Computed values

Calculations on the (110) surface of Sc4TiN5 [I4/mmm] (8.8 Å film) with optB88-vdW (remark: doubtful: it includes the strain energy of another functional's geometry) yield an E_surf of 1.46 J m-2.